Task: estimate the HSE result for Sr on Hf's site in monoclinic HfO2 in P21/c (charge -1, spin 1/2, about C1 symmetry, nucleus: Hf with 7 O at 2.04 to 2.23 Å, 6.77 Å from the atom with the most spin) (remark: this charge is never the stable one; the isotropic part lacks core polarization).
Answer: isotropic hyperfine coupling constant of ¹⁷⁷Hf 2.07 MHz and axial part (A∥ − A_iso)/2 of the ¹⁷⁷Hf hyperfine tensor 0.23 MHz